Calculated properties

## Pb2ZnSSe2 (I4mm, no. 107)
DFT-r2SCAN results
formation energy: -0.6 eV atom⁻¹

## Cd2Pb2SeTe3 (Fmm2, no. 42)
PET-OMAD-S (machine-learned potential) results
formation energy: -0.3 eV atom⁻¹

## Rb2NbI6 (Fm-3m, no. 225)
PET-MAD-S 1.6 (machine-learned potential) results
bulk modulus: 12 GPa

## MnFe5Cd4 (P4/mmm, no. 123)
DFT (LDA) results
bulk modulus: 162 GPa

## Y4SnGeSe2 (P2/m), on the lattice of Sc4SnGeSe2
DFT-r2SCAN results
reflectivity R(λ = 589 nm): 41.00 %
refractive index at a wavelength of 589 nm: 2.741
imaginary part of the refractive index at 589 nm: 2.142
refractive index at a wavelength of 193 nm: 2.039
imaginary part of the refractive index at 193 nm: 1.622

## Ca2LaAgS4 (P2/m, no. 10)
DFT-r2SCAN results
theoretical bandgap: 1.4 eV

## Sc5NiAg4 (P4/mmm)
DFT-r2SCAN results
formation energy: -0.3 eV atom⁻¹

## AgZn2AlTe4 (I-42m)
DFT-r2SCAN results
bulk modulus: 49 GPa

## VAu3 (Pm-3m, no. 221), fixed VRh3 cell
vdW-DF-C09 results
mean density of states in a window of roughly ±0.2 eV centred on EF: 0.795 states/eV per atom
mean carrier speed at the Fermi energy: 2.763 10⁵ m/s
spin polarization around the Fermi energy: 24.78 %
G_Hill: 47.30 GPa
Hill Young's modulus EH: 137.3 GPa
elastic modulus C11: 480.9 GPa

## TiTaCo3Ag (R3m, no. 160)
DFT-r2SCAN results
average volume per atom: 14 Å³ per atom

## Co3Fe2Pt (P3m1, no. 156)
optB88-vdW results
mean density of states in a window of roughly ±0.2 eV centred on EF: 1.125 states/eV per atom
spin polarization around the Fermi energy: -70.41 %
largest on-site spin moment: 2.703 μ_B

## Na3AuTe2 (I4132, no. 214), +3.6% uniaxial deformation along [111]
GLLB-SC results
theoretical bandgap: 3.8 eV

## C12H14Cl2N2O8 (P-1), at 3 GPa
HSE06+D3 results
theoretical bandgap: 4.8 eV

## Fe2PtCu8 (C2/m, no. 12)
PET-OMat-S (machine-learned potential) results
bulk modulus: 152 GPa

## 4H-tin disulfide
HSE06+D3 results
a: 3.649 angstrom
c-axis length: 12.17 angstrom
theoretical density: 4.326 g/cc
average nearest-neighbor distance ⟨dNN⟩: 2.557 angstrom
shortest Sn nearest-neighbour distance: 2.557 angstrom
maximum distance from Sn to its first-shell neighbors: 2.557 angstrom
observed: a = 3.65, c = 11.8 Å (berndtite-4H); SnS2 (berndtite, P-3m1): density = 4.5 g/cm³ (synthetic)

## In3GaAs3Bi (P4/mmm)
BEEF-vdW results
reflectivity R(λ = 589 nm): 74.53 %
refractive index at a wavelength of 589 nm: 2.681
refractive index at a wavelength of 193 nm: 0.944
imaginary part of the refractive index at 193 nm: 1.899